Crystal & Space group & Case & Theory & Remark & Calculated bandgap [eV] & experimental value \\
\hline
scheelite lithium yttrium tetrafluoride & - & (101)-oriented surface, film 9.3 angstroms in thickness & HISS & doubtful: the cell's symmetry or starting geometry may have kept it from a lower structure & 9.37 & bulk LiYF4 (scheelite, I41/a): band gap = 10.0 eV \\
Ag2RuV & P4/nmm, no. 129 & (101)-oriented surface, film 8.6 angstroms in thickness & rev-vdW-DF2 & - & 0.00 & - \\
Y3N2 & R-3m, no. 166 & (11-20)-oriented surface, film 6.9 angstroms in thickness & hybrid DFT (HSE06) & - & 0.00 & - \\
VK2Cl3F & Immm, no. 71 & (010)-oriented surface, film 12.2 angstroms in thickness & hybrid DFT (HSE06) & not the ground state & 2.91 & - \\